Calculated properties

Formula, Space group, Case, Functional, Remark, Isotropic ²⁹Si hyperfine coupling a [MHz], Axial ²⁹Si hyperfine coupling b (A∥ = a + 2b) [MHz]
4H-carborundum, -, "Hᵢ defect, 4H polytype, charge 0, spin 1/2, about C3v symmetry, nucleus: Si with 4 C at 1.88 to 1.89 Å, 2.48 Å from the atom with the most spin, mean of 3 alike", r²SCAN on HSE06 geometries, this charge is never the stable one; the isotropic part lacks core polarization, -15.5, -1.34
diamond cubic elemental silicon, Fd3̄m, "Ge_Si–Feᵢ center, charge +1, spin 3/2, about Cs symmetry, nucleus: Si with 4 Si at 2.33 to 2.35 Å, 4.8 Å from the atom with the most spin", DD-PBE0 on HSE06 geometries, the isotropic part lacks core polarization, -4.91, -1.69
β-Si3N4, P63/m, "vacancy of N next to interstitial H, charge -1, spin 1/2, on the N site with 3 Si at a mean 1.74 Å, about C1 symmetry, nucleus: Si with 4 N at 1.73 to 1.74 Å, 3.08 Å from the atom with the most spin", DD-PBE0 on HSE06 geometries, this charge is never the stable one; the isotropic part lacks core polarization, -48.7, -2.95
disilicon dinitride oxide, Cmc2₁, "Fe_Si defect, charge -2, spin 2, about C1 symmetry, nucleus: Si with 3 N at 1.64 to 1.75 Å and 1 O at 1.65 Å, 2.97 Å from the atom with the most spin", r²SCAN on HSE06 geometries, the isotropic part lacks core polarization, -0.61, -0.46
zinc-blende Si₀.₅Ge₀.₅, -, "V_Si defect, an ordered alloy, charge -3, spin 1/2, about C2v symmetry, nucleus: Si with 4 Ge at 2.40 to 2.42 Å, 6.32 Å from the atom with the most spin, mean of 2 alike", DD-PBE0 on HSE06 geometries, the isotropic part lacks core polarization, -10.7, -2.14
hafnium orthosilicate, I4₁/amd, "N_O–V_O center, charge 0, spin 1/2, about Cs symmetry, nucleus: Si with 1 N at 1.63 Å and 2 O at 1.64 Å, with the most spin", r²SCAN on HSE06 geometries, this charge is never the stable one; the isotropic part lacks core polarization, -314, -36.3
low quartz (silicon dioxide), -, "Cr_Si defect, charge -2, spin 2, about C2 symmetry, nucleus: Si with 4 O at 1.56 to 1.65 Å, 3.11 Å from the atom with the most spin, mean of 2 alike", r²SCAN on HSE06 geometries, the isotropic part lacks core polarization, -0.22, -0.54